CrMnO$_6$Y$_2$ (space group #187) by PBE → a-axis lattice constant 3.545 Å, unit cell dimension c 11.66 Å, density 4.979 g cm⁻³, mean nearest-neighbour distance 2.012 Å